First-principles data

[r²SCAN on HSE06 geometries] 4H-SiC in P6_3mc, carbon–silicon divacancy (V_C–V_Si), 4H polytype, charge +1, spin 3/2, on the hexagonal site of C and the hexagonal site of Si, about C3v symmetry, nucleus: C with 4 Si at 1.88 to 1.89 Å, 2.91 Å from the atom with the most spin, mean of 3 alike (remark: a state with opposed spins is lower; not HSE06's ground state; in a test radical the isotropic part was over 25% off the all-electron value): ¹³C isotropic hyperfine parameter a_iso = 6.38 MHz, dipolar part of the ¹³C hyperfine interaction, (A∥ − A_iso)/2 = 1.70 MHz
[HSE06 on r²SCAN geometries] low-density non-crystalline InGaZnO4 (mass density 5.24 g/cm³), O atom (bonded to 1 In, 1 Ga and 1 Zn; 2.87 Å from the defect) at an O vacancy (charge 0; the missing O was bonded to 2 In, 1 Ga and 1 Zn; nearest metals Ga at 1.6 Å, Zn at 1.7 Å, In at 2.5 Å, In at 3.2 Å and Ga at 3.8 Å) (remark: such values missed their lab check; a learned potential made the glass): ¹⁷O quadrupolar coupling constant C_Q = 5.34 MHz
[optB86b-vdW on r²SCAN geometries] V2N in P-31m, W substituting for vanadium (W_V) (remark: not checked against measurements): dissolution energy of W with elemental bulk W and V as reference states = 1.27 eV
[DFT (PBEsol)] W-W contact between bcc (110) faces with interfacial S at 12.3 at/nm², stacking from bottom to top, close-packed rows parallel (remark: the same calculation in r2SCAN missed its lab check; an idealized interface; a small or negative work is unsure): minimum work of separation = 0.06 J/m²